DFT results

Within HISS, interstitial H near the amorphous-SiO2-on-amorphous-InGaZnO4 interface (model 2) (distance to interface 2 = 0.4 Å, in a-SiO2, CN(O) = 1 at q = +1, CN(Zn) = 1 at q = -1) (remark: one site in one model; one charge is only metastable; its depth differs with its charge; the same calculation in HSE06 missed its lab check) is found to have a transition level above valence band of amorphous InGaZnO4 (+1/-1) of 3.96 eV.